Calculated properties

When an F atom (in C4F4; bonded to C; F-C 1.34 Å; one of 2 alike) of reacted hexafluorobutadiene (split into C4F4 (on Hf and O) and 2 × F (on Hf)) on bare, unpassivated (001) surface of the monoclinic polymorph of HfO2 (adsorbed at an areal density of 0.95/nm²) is calculated with r2SCAN on r2SCAN+rVV10 geometries (remark: the surface is metastable, as it has a lower form; other products may be lower), the Bader charge of F (ground state) is -0.64 e, the Bader charge of F (with the core hole, counting its charge) is 0.07 e and the adsorbate's gain of Bader electrons with the core hole (which overstates the charge transfer) is 0.30.